| Crystal | Functional | Nearest surface Ru distance from adsorbate Al [Å] | Shortest Al_ads–Al_surf distance [Å] | Nearest surface Ru distance from adsorbate Cl [Å] | Intra-adsorbate Al–C bond length [Å] | Longest C–C bond in the adsorbed species [Å] | Intra-adsorbate C–H bond length [Å] |
|---|---|---|---|---|---|---|---|
| Al(CH3CH(CH2)CH3)Cl2 adsorbed on Al/Ru-terminated RuAl(110) | rev-vdW-DF2 | 2.64 | 2.71 | 2.57 | 1.99 | 1.53 | 1.16 |